Simulation summary

Compound, Space group, Functional, Downward DMC correction to the cohesive energy [eV/atom]
ClF3, Imm2, "derived from diffusion Monte Carlo on cohesion (with LDA's fixed nodes, against r²SCAN+rVV10)", 0.28
TeSe2, C2, "derived from diffusion Monte Carlo on cohesion (with LDA's fixed nodes, against r²SCAN+rVV10)", 0.21
antifluorite Li2Te, Fm-3m, "derived from diffusion Monte Carlo on cohesion (with LDA's fixed nodes, against r²SCAN+rVV10)", -0.01
TeO2, Fdd2, "derived from diffusion Monte Carlo on cohesion (with LDA's fixed nodes, against r²SCAN+rVV10)", 0.36
CaBePH, P3m1, "derived from diffusion Monte Carlo on cohesion (with LDA's fixed nodes, against r²SCAN)", 0.19
3R-ZrCl2, R3m, "derived from diffusion Monte Carlo on cohesion (with LDA's fixed nodes, against r²SCAN+rVV10)", 0.08
ClOF3, Cm, "derived from diffusion Monte Carlo on cohesion (with LDA's fixed nodes, against r²SCAN+rVV10)", 0.40
CdI2-type MgI2, -, "derived from diffusion Monte Carlo on cohesion (with LDA's fixed nodes, against r²SCAN+rVV10)", 0.10
SbOF, P21/m, "derived from diffusion Monte Carlo on cohesion (with LDA's fixed nodes, against r²SCAN+rVV10)", 0.16
SiF4, I-43m, "derived from diffusion Monte Carlo on cohesion (with LDA's fixed nodes, against r²SCAN+rVV10)", -0.06
NaScS2, R-3m, "derived from diffusion Monte Carlo on cohesion (with LDA's fixed nodes, against r²SCAN+rVV10)", 0.25
ZrI2, R3m, "derived from diffusion Monte Carlo on cohesion (with LDA's fixed nodes, against r²SCAN+rVV10)", 0.01
SbSeI, C2/m, "derived from diffusion Monte Carlo on cohesion (with LDA's fixed nodes, against r²SCAN+rVV10)", 0.21